- m-zirconia, nearest-neighbor C$_{\mathrm{O}}$–Va$_{\mathrm{O}}$ pair, charge -2, on the O site with 4 Zr at 2.15 to 2.27 Å, atom: Zr with 5 O at 2.09 to 2.26 Å and 1 C at 2.14 Å, 2.1 Å from the defect: HSE06 ΔSCF on r2SCAN geometries (remark: such values missed their lab check, which had only other elements) Zr 3d core-electron binding energy shift (ΔCEBE) relative to the pristine lattice -2.26 eV